intermetallic WCu4Al3, (110) slab, about 8 Å thick
functional: BEEF-vdW
workfunction: 4.59 eV

monoclinic AgTeSe4(1 1 0) surface [P2/c], 7.9 Å film
functional: optPBE-vdW
workfunction: 5.12 eV